{"compound": "Na3Fe2O6 (sodium iron oxide)", "space_group": "C2, monoclinic", "method": "hybrid DFT (HSE06)", "calculated least direct gap [eV]": 1.88}
{"compound": "TaCoIrAl", "space_group": "F-43m", "method": "DFT (r2SCAN)", "calculated least direct gap [eV]": 1.07, "calculated band gap with spin-orbit coupling [eV]": 0.06}
{"compound": "K3BaPu2O9 (potassium barium plutonium oxide)", "space_group": "Cm, monoclinic", "method": "hybrid DFT (HSE06)", "calculated least direct gap [eV]": 2.58}
{"compound": "Rb2TlZn2F7 (rubidium thallium zinc fluoride)", "space_group": "I4/mmm, tetragonal", "method": "hybrid DFT (HSE06)", "calculated least direct gap [eV]": 5.84, "calculated band gap with spin-orbit coupling [eV]": 5.39, "calculated least direct gap with spin-orbit coupling [eV]": 5.60}
{"compound": "Ni3V(PO4)4", "space_group": "Pm, monoclinic", "method": "hybrid DFT (HSE06)", "calculated least direct gap [eV]": 0.30}
{"compound": "NaCu2NpCl8 (sodium copper neptunium chloride)", "space_group": "P-1, triclinic", "method": "hybrid DFT (HSE06)", "calculated least direct gap [eV]": 1.01}
{"compound": "Cd5Se4S", "space_group": "P3m1", "method": "hybrid DFT (HSE06)", "calculated least direct gap [eV]": 1.57, "calculated band gap with spin-orbit coupling [eV]": 1.44, "calculated least direct gap with spin-orbit coupling [eV]": 1.44}
{"compound": "Fr2TlYI6 (francium thallium yttrium iodide)", "space_group": "Fm-3m, cubic", "method": "hybrid DFT (HSE06)", "calculated least direct gap [eV]": 3.75, "calculated band gap with spin-orbit coupling [eV]": 3.44, "calculated least direct gap with spin-orbit coupling [eV]": 3.44}
{"compound": "In2Sn2S5 (indium tin sulfide)", "space_group": "C2/m, monoclinic", "method": "r2SCAN+rVV10", "calculated least direct gap [eV]": 0.56, "calculated band gap with spin-orbit coupling [eV]": 0.46}
{"compound": "Cs2NaNiF6 (cesium sodium nickel fluoride)", "space_group": "C2/m, monoclinic", "method": "r2SCAN+U", "calculated least direct gap [eV]": 1.03}
{"compound": "BiAuF8 (bismuth gold fluoride)", "space_group": "P21/m, monoclinic", "method": "hybrid DFT (HSE06)", "calculated least direct gap [eV]": 2.70, "calculated band gap with spin-orbit coupling [eV]": 2.74, "calculated least direct gap with spin-orbit coupling [eV]": 2.76}
{"compound": "CuTeCl6", "space_group": "C2, monoclinic", "method": "hybrid DFT (HSE06)", "calculated least direct gap [eV]": 2.11, "calculated band gap with spin-orbit coupling [eV]": 2.05}